DFT results

formula & symmetry & system & functional & result & lab value \\
\hline
Hf4ZrSTe9 & - & 2D sheet & DFT-PBEsol & length of lattice vector a 3.853 Å; unit-cell parameter b 16.83 Å; z_max − z_min of the atomic positions 3.769 Å & - \\
MgZrPd2 & #123 & - & DFT (r2SCAN) & length of lattice vector a 3.265 Å; lattice parameter c 6.562 Å & - \\
ScZrRh2 & #123 & Hf_Sc center, 1 in 8 & DFT (r2SCAN) & length of lattice vector a 4.647 Å; lattice parameter c 3.188 Å; doped-site bond distance d_avg, averaged over the 8 nearest neighbours 2.784 Å; volume change per atom 0.301 % & - \\
RbAgI2 & #119 & Cl_I center, 1 in 18 & hybrid DFT (HSE06) & length of lattice vector a 4.557 Å; lattice parameter c 15.26 Å; doped-site bond distance d_avg, averaged over the 2 nearest neighbours 2.669 Å; volume change per atom -1.436 % & - \\
skutterudite RhP3 & - & - & DFT (r2SCAN) & length of lattice vector a 8.027 Å & a = 7.996 Å (D02, powder, X-ray diffraction) \\
Na2CoS2 & #72 & As_S center, 1 in 12 & DFT-PBEsol & length of lattice vector a 6.215 Å; unit-cell parameter b 11.36 Å; lattice parameter c 5.453 Å; doped-site bond distance d_avg, averaged over the 2 nearest neighbours 2.230 Å; volume change per atom 0.032 % & - \\
TaTi2C3 & #164 & N_C center (next to 3 Ta and 3 Ti), 1 in 12 & DFT (r2SCAN) & length of lattice vector a 3.096 Å; lattice parameter c 7.549 Å; doped-site bond distance d_avg, averaged over the 6 nearest neighbours 2.213 Å; volume change per atom -0.423 % & - \\
ScZr5Rh6 & Cmmm & - & DFT (r2SCAN) & length of lattice vector a 4.637 Å; unit-cell parameter b 13.93 Å; lattice parameter c 6.509 Å; volumetric mass density 8.837 g/cm3; average nearest-neighbor distance 2.826 Å; minimum distance between any two atoms 2.816 Å & - \\